Computed values

| compound | space group | theory | remark | ΔE_f [eV/atom] |
|---|---|---|---|---|
| GaAl3N4 | C2/m | MS2 | doubtful: it includes the strain energy of another functional's geometry | -1.00 |
| In2PbGeI4Br2 | Cm | DFT (LDA) | - | -0.81 |
| CaAgP | P63/mmc | rev-vdW-DF2 | - | -0.78 |
| LaAgTe2 | P-421m | MACE-MPA-0+D3(BJ) (machine-learned potential) | - | -0.97 |
| MgSF | C2/m | DFT-PBEsol | - | -2.10 |
| ZrHfSn | P4/nmm | DFT-HSE06 | doubtful: it includes the strain energy of another functional's geometry | -0.45 |
| MgCdZnSe2S | C2 | r2SCAN-L | doubtful: it includes the strain energy of another functional's geometry | -0.99 |
| VCo3S4 | P-43m | DFT (LDA) | - | -0.71 |
| Pt5CdP | P4/mmm | OFR2 | - | -0.36 |
| ZrGe2S5Te | Cm | DFT (LDA) | - | -0.62 |
| SrGaPO | P3m1 | DFT-r2SCAN | - | -1.79 |
| Zn7Al | Fm-3m | r2SCAN-L | - | 0.04 |
| BaGaInS4 | P4/nbm | DFT-PBEsol | - | -1.13 |
| BaAgAl | P4/nmm | SOGGA | - | -0.17 |
| CaGa2Si2 | P63/mmc | DFT-r2SCAN | doubtful: it includes the strain energy of another functional's geometry | -0.22 |
| SrMgPt2Al | I-4m2 | r2SCAN+SOC | - | -0.92 |
| CaIn2Se4 | Fd-3m | DFT-HSE06 | - | -1.00 |
| ordered Ga1.5Al0.5NP | P3m1 | DFT-r2SCAN | - | -0.39 |
| BaMgPt2Zn | I-4m2 | PET-MAD-S 1.6 (machine-learned potential) | - | -0.81 |
| In3Al2N2As3 | R3m | DFT-HSE06 | doubtful: it includes the strain energy of another functional's geometry | -0.20 |
| BaRh | P63/mmc | DFT-PBEsol | - | -0.11 |
| SnSi6C | P3m1 | PET-MAD-S 1.6 (machine-learned potential) | - | 0.42 |
| VZnAl2 | I-4m2 | optPBE-vdW | - | -0.16 |
| Ga4C3 | R-3m | MACE-MPA-0 (machine-learned potential) | - | 0.53 |
| ScBiAs2O8 | Pnc2 | GAM | doubtful: it includes the strain energy of another functional's geometry | -1.54 |
| WNbGe2Si2 | Cm | BEEF-vdW | doubtful: it includes the strain energy of another functional's geometry | -0.20 |
| L12 TiCo3 | Pm-3m | rSCAN | doubtful | -0.19 |
| Sc2RhPt | P4/mmm | MACE-MPA-0 (machine-learned potential) | - | -1.13 |
| In3SbTe2 | I4/mmm | r2SCAN-L | - | -0.29 |
| TaTi2S5Se | P3m1 | SevenNet-l3i5 (machine-learned potential) | doubtful: it includes the strain energy of another functional's geometry | -1.09 |
| ordered Si0.5Ge0.25Sn0.25 | R-3m | PET-MAD-S 1.6 (machine-learned potential) | - | 0.12 |
| Pt3Ge2 | Cmcm | WC | doubtful: it includes the strain energy of another functional's geometry | -0.44 |